First-principles data

TaVB$_3$ (space group No. 63)
functional: r2SCAN
formation energy: -0.8 eV/atom

Mg$_3$SeS$_2$ (space group No. 164), temperature: 300
functional: HSE06
lattice thermal conductivity in its best direction at 300 K by the Boltzmann equation in HSE06: 5.34 W/(m K)
mean lattice thermal conductivity with one isotope of each element at 300 K by the Boltzmann equation in HSE06: 5.25 W/(m K)
share of the heat-carrying phonons' scattering that is by four-phonon collisions in HSE06 at 300 K: 12 %
free path beyond which half of the heat is carried at 300 K by the Boltzmann equation in HSE06: 12.5 nm
lattice thermal conductivity along a at 300 K by the Boltzmann equation in HSE06: 5.34 W/(m K)
lattice thermal conductivity along b at 300 K by the Boltzmann equation in HSE06: 5.34 W/(m K)